First-principles data

a Si vacancy near the interface of pseudomorphic Si0.5Ge0.5 on Si(001), 7.5 Å into the Si from interface 1, at a site bonded to 4 Si; r2SCAN (remark: one site in one model; the same calculation in HSE06 missed its lab check); transition level above valence band of Si0.5Ge0.5 (0/-1) 0.04 eV; transition level above valence band of Si0.5Ge0.5 (-1/-2) 0.16 eV
interstitial O near the SiO$_2$/Si$_{0.5}$Ge$_{0.5}$(001) interface, with the Si$_{0.5}$Ge$_{0.5}$ strained to Si, located 3.7 Å inside the amorphous SiO$_2$ layer from interface 2, coordinated by 1 O + 1 Si at charge 0 and by 2 Si at charge -2; HSE06 (remark: one site in one model; one charge is only metastable; not converged with the cell's size; its depth differs with its charge; this method missed its lab check); transition level above valence band of Si0.5Ge0.5 (0/-2) -0.40 eV; transition level below conduction band of Si0.5Ge0.5 (0/-2) 1.14 eV; transition level above valence band of amorphous SiO2 (0/-2) 4.05 eV; transition level below conduction band of amorphous SiO2 (0/-2) 3.42 eV; transition level above valence band of Si0.5Ge0.5 (-1/-2) -0.41 eV; transition level below conduction band of Si0.5Ge0.5 (-1/-2) 1.14 eV